First-principles data

## Ti2LiNa3F12 [P-42_1c]
r2SCAN results
calculated Eg (direct): 5.56 eV

## Ga3Co4Zr [R-3m]
r2SCAN results
number of electrons in occupied 4p states per Ga atom: 2.4
occupied Ga 4p band centre relative to EF: -4.06 eV

## ZnRuTi2 [P4/mmm]
r2SCAN results
ε″ (interband, 0.5 eV): 40
ε″ (interband, 0.75 eV): 33
ε″ (interband, 1 eV): 23
ε″ (interband, 1.25 eV): 29
ε″ (interband, 1.5 eV): 36
ε″ (interband, 2 eV): 27

## AlYBaTe4 [P2_1/m]
r2SCAN+rVV10 results
number of electrons in occupied 5p states per Ba atom: 6.0
occupied Ba 5p band center relative to the valence band maximum: -13.79 eV
number of electrons in occupied 4d states per Y atom: 1.7
number of electrons in occupied 3p states per Al atom: 1.9
number of electrons in occupied 5s states per Te atom: 1.7
occupied Te 5s band center relative to the valence band maximum: -10.82 eV

## Sr2Na4SiP4 [Cc]
r2SCAN results
electron effective mass m*: 0.34 m0

## AuCuYSi2 [I-4m2]
r2SCAN results
absorption cross section per unit volume of a small sphere in water from 400 to 700 nm: 14 μm²/μm³
absorption cross section per unit volume of a small sphere in water from 700 to 1350 nm: 5.7 μm²/μm³

## VZnMg6O8 [P4/mmm]
r2SCAN results
antiferromagnetic ordering temperature: 151 K
T_ord (mean field): 360 K
Weiss constant θ: -357 K
energy span of the magnon dispersion: 64 meV
maximum spin wave speed c_max: 29 km/s

## CoTmGe [Pnma]
r2SCAN results
single-crystal elastic constant C44: 89.6 GPa
single-crystal elastic constant C55: 76.9 GPa
single-crystal elastic constant C66: 75.6 GPa

## AcCe3La4N8 [R-3m]
r2SCAN results
average La Bader charge: 1.74 e
average Ce Bader charge: 1.86 e
average Ac Bader charge: 1.87 e
average N Bader charge: -1.80 e

## Ta2CoAu [P4mm]
r2SCAN results
magnetization M: 0.00 μ_B/atom

## Sr3Ir2H12 [P-3m1]
r2SCAN results
electron density-of-states effective mass: 3.5 m0
NC (300 K): 1.6e+20 cm⁻³
gap to the next-higher conduction band: 0.66 eV
mh*: 8.9 m0
DOS effective mass m*_DOS (holes): 18 m0
effective DOS Nv (T = 300 K): 1.9e+21 cm⁻³

## ScAg2LiF6 [P2_1/c]
r2SCAN results
average Li Bader charge: 0.92 e
average Ag Bader charge: 0.79 e
average Sc Bader charge: 2.23 e
average F Bader charge: -0.79 e

## Nb3Rh [Fm-3m]
r2SCAN results
ΔEf: -0.23 eV per atom

## InPd3Mg2Y3 [Amm2]
r2SCAN results
reflectivity (450 nm): 49 %
reflectivity (550 nm): 54 %
reflectivity (633 nm): 54 %
reflectivity (650 nm): 54 %

## CaNa6O4 [P6_3mc]
r2SCAN results
distance to the convex hull: 103 meV atom⁻¹
cohesive energy (E_coh): 3.40 eV per atom
density: 2.52 g/cc

## TaSr2K3O6 [C2/m]
r2SCAN results
r²SCAN bandgap excluding SOC: 4.20 eV

## Zn4Au8Sr [I4/mmm]
r2SCAN results
ΔEf: -0.36 eV per atom

## BaMn(PO4)2 [C2/m]
r2SCAN+U results
average manganese spin moment with its induced spin polarisation included: 3 μ_B

## Co2PbRbCl8 [R-3]
r2SCAN+U+rVV10 results
Drude plasma frequency: 0.67 eV
Fermi-surface rms average of vF: 1.03 ×10⁵ m/s
figure of merit ρ0λ: 126 ×10⁻¹⁶ Ω m²
minimum plasma frequency: 0.29 eV
maximum plasma frequency: 0.80 eV
best-axis ρλ: 94.7 ×10⁻¹⁶ Ω m²

## Ti3GeO [Cmcm]
r2SCAN results
ε″ (interband, 3 eV): 13
ε″ (interband, 5 eV): 10

## C4H4AgN3O2 [Pca2_1]
r2SCAN+rVV10 results
number of electrons in occupied 4d states per Ag atom: 9.9
occupied Ag 4d band center relative to the valence band maximum: -1.34 eV
number of electrons in occupied 2p states per C atom: 2.4
occupied C 2p band center relative to the valence band maximum: -6.09 eV
number of electrons in occupied 2p states per O atom: 4.7
occupied O 2p band center relative to the valence band maximum: -3.03 eV

## TlGeAsO4 [P2_1/m]
r2SCAN+rVV10 results
nearest-neighbour Ge–O distance: 1.70 Å
nearest-neighbour As–O distance: 1.78 Å
nearest-neighbour Tl–O distance: 2.53 Å

## Mg3Si4O12 [Cc]
r2SCAN+rVV10 results
electron effective mass m*: 6.90 m0

## kesterite-type SnMgCu2Se4
r2SCAN results
average Cu Bader charge: 0.43 e
average Mg Bader charge: 1.64 e
average Sn Bader charge: 1.22 e
average Se Bader charge: -0.93 e